Computed values

LiNbO3-type ZnTiO$_3$, pair: Ti Zn | a learned potential, in random cells that it relaxed and DFT didn't | MLFF-predicted energy of ordering for MLFF-relaxed structures not relaxed in DFT: 40 meV per atom
Mg$_6$Ti$_9$N$_{16}$ (R-3m, No. 166) | DFT-r2SCAN | modulus of rigidity: 138 GPa | tensile modulus: 338 GPa
ScFeB$_2$(101) slab (Pnma, No. 62) | DFT-r2SCAN | surface energy: 2.26 J m⁻²
Sc$_7$Hg$_2$B$_{12}$ (P-3m1, No. 164) | DFT-r2SCAN | V/N: 11.7 Å³/atom
Ta$_2$O$_5$ (P2/m, No. 10) | DFT-r2SCAN | modulus of rigidity: 76 GPa | tensile modulus: 202 GPa; vs measured: Ta2O5 (phase not stated): shear modulus 58 GPa (effective C44 of textured sputtered film, surface acoustic waves), Young's modulus 116 GPa (film, ion-beam sputtered, 150 nm on fused silica, nanoindentation continuous stiffness)
BaMg30B42 (P-62m) | DFT-r2SCAN | formation energy: -0.15 eV atom⁻¹
Na$_2$InGaGe$_4$N$_8$ (Pc, No. 7), against: water | G0W0 from r2SCAN | theoretical G0W0 band gap: 3.19 eV
Cs$_3$BiSe$_3$ (P2$_1$3, No. 198) | r2SCAN+rVV10 | V/N: 41.8 Å³/atom
InSbO2F4 (P21/c) | r2SCAN+rVV10 | V/N: 12.3 Å³/atom
Rh2ZnGe (Fm-3m), (110) surface, sites: 1 | RPA, on RPBE's structures | H adsorption energy (RPA): -0.43 eV
NdAlO$_3$ (Cmcm, No. 63) | DFT-r2SCAN | bulk modulus B: 127 GPa
Sr$_3$Ni$_4$ (P31m, No. 157) | r2SCAN+rVV10 | V/N: 25.9 Å³/atom